Simulation summary

Crystal; Space group; System; Functional; Result
CaAgAs; P63/mmc; -; GGA-PBEsol; "GH 32.89 GPa; isotropic Young's modulus in the Voigt–Reuss–Hill (VRH) scheme 83.65 GPa; single-crystal elastic constant C11 144.1 GPa; single-crystal elastic constant C12 71.50 GPa; single-crystal elastic constant C13 28.22 GPa; single-crystal elastic constant C33 67.09 GPa"
NaLiFe2F6; Amm2; +1% uniaxial strain along [100]; PBEsol+U; magnetic moment per atom 0.80 μB/atom